First-principles data

Q: What does DFT-LDA give for Ge4Se3Te (space group P4mm)?
A: The lowest optical phonon at the zone centre (negative if imaginary) is -59.47 cm⁻¹.

Task: estimate the GGA-PBEsol result for VSi (space group Cmmm, No. 65) (on the lattice of TiSi).
Answer: lowest optical phonon at the zone centre (negative if imaginary) 76.57 cm⁻¹

Q: What does GGA-PBE give for AlN (aluminum nitride) (+2% uniaxial strain along [11-20])?
A: The lowest optical phonon at the zone centre (negative if imaginary) is 236.7 cm⁻¹.

Q: What does GGA-PBE give for NaSbF₄ (sodium tetrafluoroantimonate) (space group R3̄m, No. 166)?
A: The lowest optical phonon at the zone centre (negative if imaginary) is -126.1 cm⁻¹ and the mean electronic relative permittivity is 2.921.

Q: What does GFN1-xTB (tight binding) give for Si₅CGe₄ (space group Imm2, No. 44) (+0.5% biaxial strain in the (001) plane)?
A: The lowest optical phonon at the zone centre (negative if imaginary) is 72.14 cm⁻¹.

Task: estimate the MACE-MPA-0 (machine-learned potential) result for Cs₂CuBiF₆ (space group Fm3̄m, No. 225).
Answer: lowest optical phonon at the zone centre (negative if imaginary) 51.98 cm⁻¹

Task: estimate the MACE-MPA-0 (machine-learned potential) result for Mo₃TiN₄ (space group R3̄m, No. 166).
Answer: lowest optical phonon at the zone centre (negative if imaginary) -99.78 cm⁻¹

Task: estimate the PET-OMAD-S (machine-learned potential) result for Hg₆S₃Te₂Se (space group P31m, No. 157) (on the lattice of Cd6S3Te2Se).
Answer: lowest optical phonon at the zone centre (negative if imaginary) 11.54 cm⁻¹

Task: estimate the PBE+D3(BJ) result for ordered Zn₀.₅Hg₀.₅Se₀.₅Te₀.₅ (space group R3m, No. 160).
Answer: lowest optical phonon at the zone centre (negative if imaginary) 12.63 cm⁻¹

Q: What does GGA-PBEsol give for Na₂O (disodium oxide) (space group Fm3̄m, No. 225)?
A: The lowest optical phonon at the zone centre (negative if imaginary) is 238.3 cm⁻¹, the mean electronic relative permittivity is 3.238, the long-wavelength refractive index (mean over directions) is 1.799 and the birefringence (extraordinary less ordinary index) is 0.000.

Task: estimate the PET-OMAD-S (machine-learned potential) result for Sn₂Si₄C₅Ge (space group Cm, No. 8).
Answer: lowest optical phonon at the zone centre (negative if imaginary) 104.9 cm⁻¹

Task: estimate the GGA-PBEsol result for ordered Mg₀.₅Zn₀.₅O (space group R3m, No. 160).
Answer: lowest optical phonon at the zone centre (negative if imaginary) 117.1 cm⁻¹ and mean electronic relative permittivity 3.865

Q: What does GGA-PBEsol give for RuAsN (space group Pmn21)?
A: The lowest optical phonon at the zone centre (negative if imaginary) is 142.2 cm⁻¹.

Task: estimate the MACE-MPA-0 (machine-learned potential) result for Zn₂HfSiO₆ (space group R3, No. 146).
Answer: lowest optical phonon at the zone centre (negative if imaginary) 98.09 cm⁻¹

Q: What does GGA-PBE give for Zn₃SeTe₂ (space group I4̄m2, No. 119)?
A: The lowest optical phonon at the zone centre (negative if imaginary) is 41.52 cm⁻¹.

Task: estimate the MACE-MPA-0 (machine-learned potential) result for YScTa2O8 (space group C2).
Answer: lowest optical phonon at the zone centre (negative if imaginary) 97.19 cm⁻¹

Task: estimate the PET-OMat-S+D3(BJ) (machine-learned potential) result for Ag₂CeAs₂ (space group P3̄m1, No. 164) (-1.5% biaxial strain in the (10-10) plane).
Answer: lowest optical phonon at the zone centre (negative if imaginary) 79.79 cm⁻¹

Task: estimate the MACE-MPA-0 (machine-learned potential) result for CaCdO₂ (space group P4/mmm, No. 123) (on the lattice of CaCuO2).
Answer: lowest optical phonon at the zone centre (negative if imaginary) -271.1 cm⁻¹

Task: estimate the PET-OMAD-S (machine-learned potential) result for CaInGe (space group P6̄2m, No. 189).
Answer: lowest optical phonon at the zone centre (negative if imaginary) 62.68 cm⁻¹

Task: estimate the WC result for a 2D slab of PbCl₂ (lead(II) chloride) (+3% biaxial strain in its plane).
Answer: lowest optical phonon at the zone centre (negative if imaginary) 77.19 cm⁻¹

Q: What does PET-OMAD-S (machine-learned potential) give for NbTi₃Si₄ (space group Pm, No. 6)?
A: The lowest optical phonon at the zone centre (negative if imaginary) is 160.2 cm⁻¹.

Q: What does GGA-PBEsol give for Th₃Pb₂ (space group P4/mbm, No. 127)?
A: The lowest optical phonon at the zone centre (negative if imaginary) is 50.10 cm⁻¹.

Task: estimate the MACE-MPA-0 (machine-learned potential) result for GeSi₂S₆ (space group C222, No. 21).
Answer: lowest optical phonon at the zone centre (negative if imaginary) -73.67 cm⁻¹

Q: What does PET-MAD-S 1.6+D3(BJ) (machine-learned potential) give for hexagonal cadmium sulphide (-0.8% biaxial strain in the (0001) plane)?
A: The lowest optical phonon at the zone centre (negative if imaginary) is 37.68 cm⁻¹.